* Hf2CuGe2 [C2/m], (001) facet, 8.6 Å slab: r²SCAN mean density of states in a window of roughly ±0.2 eV centred on EF 0.622 states/eV per atom
* BaPdP [I41md], (100) facet, 8.7 Å slab: WC mean density of states in a window of roughly ±0.2 eV centred on EF 0.719 states/eV per atom
* Cr2Rh2C [R-3m], (10-11) surface, 7.0 Å film: GGA-PBEsol mean density of states in a window of roughly ±0.2 eV centred on EF 1.038 states/eV per atom, spin polarization near EF 2.76 %, maximum local spin moment 1.026 μB
* MgZrSn, (001)-oriented slab, ~8 Å thick, indexed on the ordered crystal's axes, outermost Sn replaced by Pb: GGA-PBEsol mean density of states in a window of roughly ±0.2 eV centred on EF 0.769 states/eV per atom
* Sn4SbP2 [R-3m], (11-20) facet, 10.2 Å slab: LDA mean density of states in a window of roughly ±0.2 eV centred on EF 0.366 states/eV per atom
* FePt2Au, (11-20) film, about 8 Å thick, with Ag for the outermost Au: GGA-PBEsol mean density of states in a window of roughly ±0.2 eV centred on EF 0.745 states/eV per atom, spin polarization near EF -38.94 %, maximum local spin moment 3.123 μB
* orthorhombic NiGe [Pnma], (110) surface, 7.2 Å film: GGA-PBEsol mean density of states in a window of roughly ±0.2 eV centred on EF 0.549 states/eV per atom
* ordered SrMg0.5Zn0.5 [P4/mmm], (110) facet, 13.7 Å slab: rev-vdW-DF2 mean density of states in a window of roughly ±0.2 eV centred on EF 0.808 states/eV per atom
* LaYBiTe [R3m], (11-20) facet, 9.0 Å slab: LDA mean density of states in a window of roughly ±0.2 eV centred on EF 0.579 states/eV per atom
* MgScCu2 [Fm-3m], (110) surface, 6.7 Å film: HSE mean density of states in a window of roughly ±0.2 eV centred on EF 0.558 states/eV per atom
* Cu5Sn [Cmmm], (100) facet, 3.8 Å slab: WC mean density of states in a window of roughly ±0.2 eV centred on EF 0.348 states/eV per atom
* TiNbMnRu [F-43m], (110) facet, 6.5 Å slab: GGA-PBEsol mean density of states in a window of roughly ±0.2 eV centred on EF 0.948 states/eV per atom, spin polarization near EF -32.27 %, maximum local spin moment 2.134 μB
* ZrTaRu, (110)-oriented slab, around 11 angstroms thick, outermost ruthenium swapped out for cobalt: LDA mean density of states in a window of roughly ±0.2 eV centred on EF 0.954 states/eV per atom, maximum local spin moment 0.002 μB
* Pt5In, (010)-oriented slab, around 12 angstroms thick, outermost platinum swapped out for silver: GGA-PBEsol mean density of states in a window of roughly ±0.2 eV centred on EF 0.539 states/eV per atom
* SrCoNi2 [R-3m]: mBEEF mean density of states in a window of roughly ±0.2 eV centred on EF 0.800 states/eV per atom, Fermi velocity averaged over the Fermi surface 3.907 10⁵ m/s, spin polarization near EF -54.69 %, maximum local spin moment 1.856 μB
* CaPdPtGe2 [P4/nmm]: GGA-PBEsol mean density of states in a window of roughly ±0.2 eV centred on EF 0.448 states/eV per atom